DFT results

When ordered MgSn0.5Si0.5As2 (I-4, tetragonal) is calculated with r²SCAN, the effective mass of electrons is 0.14 m_e.

We ran GGA-PBEsol on Mg2ZnHgTe4 (Amm2) and found that its effective mass of electrons is 0.07 m_e.

We ran rVV10 on CB4Cl6O (R3m) (+4.5% shear strain between [11-20] and [0001]) (remark: doubtful: two programs disagree under rVV10) and found that its effective mass of electrons is 2.62 m_e.

When NaScSe2 (P3m1) is calculated with DFT-LDA, the effective mass of electrons is 1.00 m_e.

We ran r2SCAN+D3(BJ) on SiSe2 (Ibam) (+1.5% uniaxial strain along [100]) (remark: doubtful: it relaxed to a cell whose proportions differ from the given one's by over 8%) and found that its effective mass of electrons is 0.67 m_e.

When orthorhombic vanadium pentoxide (Pmmn, orthorhombic) ([001], [010] shear strain component = +1.5%) is calculated with r²SCAN, the effective mass of electrons is 2.75 m_e.

When KLiNb2S6 (R3) (+3% biaxial strain in the (10-10) plane, other dimensions held) is calculated with r²SCAN (remark: doubtful), the effective mass of electrons is 1.23 m_e.

When the strontium calcium molybdenum nitride SrCa2MoN4 (Pmn21, orthorhombic) is calculated with N12, the effective mass of electrons is 1.39 m_e.

When Cl1 F3 K2 Pd1 (Amm2, orthorhombic) is calculated with LMBJ (remark: doubtful), the effective mass of electrons is 4.63 m_e.

We ran r2SCAN+D3(BJ) on α-carbon tetrafluoride (under an applied pressure of 0.5 GPa) and found that its effective mass of electrons is 0.66 m_e.

When Cd1 Se1 Sn1 Te1 (P63mc, hexagonal) is calculated with GLLB-SC, the effective mass of electrons is 0.13 m_e.

We ran GGA-PBEsol on gadolinium stannate (C2/m, monoclinic) and found that its effective mass of electrons is 0.44 m_e.

When MgCu2SnS4 (P-42m) is calculated with r²SCAN, the effective mass of electrons is 0.29 m_e.

We ran TASK on C10H10Ru (Pnma) (+3% shear strain between [100] and [001]) and found that its effective mass of electrons is 2.07 m_e.

When C2H6Hg (P21/c, monoclinic) is calculated with HSE06+D3 (remark: doubtful), the effective mass of electrons is 1.01 m_e.

We ran AM05 on Na2LiAg3C6 (R32) and found that its effective mass of electrons is 0.43 m_e.

We ran GGA-PBEsol on Ag1 Cu1 O4 Sb2 (Pmn21, orthorhombic) (remark: doubtful: the gap is so narrow that the bands may be inverted) and found that its effective mass of electrons is 0.71 m_e.

We ran GGA-PBEsol on Cu1 Ga1 O6 Si2 (R3, rhombohedral) (under an applied pressure of 20 GPa) and found that its effective mass of electrons is 0.40 m_e.

We ran r2SCAN+D3(BJ) on C28H10F8Se4 (P21/c, monoclinic) (keeping the C28H10F8S4 lattice) (remark: doubtful) and found that its effective mass of electrons is 3.15 m_e.

We ran r²SCAN on the lanthanum scandium rhodium telluride LaScRh2Te2 (P-4m2, tetragonal) and found that its effective mass of electrons is 0.48 m_e.

When the lanthanum tungsten oxide La2WO6 (Pmn21, orthorhombic) (-1.5% equibiaxial strain in (001)) is calculated with HSE, the effective mass of electrons is 1.38 m_e.

We ran r²SCAN on CdPb4Se5 (I4/mmm) and found that its effective mass of electrons is 0.21 m_e.

As measured, unstrained BaTiO3 (phase not stated) has an electron mass of 10 m_e (smallest effective mass, slightly oxygen-deficient). We ran GGA-PBEsol on BaTiO3 (Amm2) (+1.5% shear strain between [010] and [100]) and found that its effective mass of electrons is 0.70 m_e.

We ran MS-PBEl on CsRbBi2O5 (P1) (remark: doubtful) and found that its effective mass of electrons is 1.35 m_e.